Computed values

Task: estimate the DFT-LDA result for rhombohedral LiAg$_{2}$In$_{2}$ in R$\bar{3}$m (remark: doubtful: it includes the strain energy of another functional's geometry).
Answer: E$_{mix}$ (ref. Li$_{3}$In$_{2}$ and Ag$_{3}$In$_{2}$, both R$\bar{3}$m) -53.33 meV/atom